Calculated properties

PBEsol on rescaled r2SCAN geometries predicts that (001) cleavage with W replacing Mo atoms at the fracture plane in molybdenum disilicide (MoSi2) [I4/mmm, tetragonal] (C11b, W areal density 2.44 atoms/nm², i.e. 1 per 4 primitive cells of the cleavage plane, no net charge, cleavage between layers separated by 1.33 Å, symmetric Si termination) (remark: not checked against measurements) has a change in the relaxed work of separation per W atom (its segregation energy from the crystal to the new surface, negative if it embrittles) of 0.13 eV, a relative change in the relaxed work of separation (from the pure crystal's) of 1.0 % and a relaxed work of separation (both faces together) of 5.32 J/m².